Computed values

Q: What does HSE06 give for O-deficient site (V_O) with added N close to the a-SiO₂/a-InGaZnO₄ interface (5.6 Å into the amorphous SiO2 from interface 1) (remark: one site in one model; this method missed its lab check)?
A: The (+2/0) charge transition level above the VBM of amorphous InGaZnO₄ is 1.36 eV.

Task: estimate the HISS result for Zn_Hf near the a-HfO₂/a-InGaZnO₄ interface (5.5 Å into the amorphous HfO2 from interface 2, at a site bonded to 7 O) (remark: one site in one model; a metastable level in HSE06; the same calculation in HSE06 missed its lab check).
Answer: (-1/-2) charge transition level above the VBM of amorphous InGaZnO₄ 1.67 eV

Q: What does HSE06 give for N on O's site with added H near the interface of amorphous Al2O3 on amorphous InGaZnO4 (2.7 Å into the amorphous InGaZnO4 from interface 2) (remark: one site in one model; the glass itself may hold the carrier; the passivant doesn't stay bonded at the defect; a nearby site is lower; a lower state of another sort isn't counted; includes a wider rearrangement of the stack; an unsure charge correction; its depth differs with its charge; this method missed its lab check)?
A: The (+6/+3) charge transition level above the VBM of amorphous InGaZnO₄ is 1.63 eV.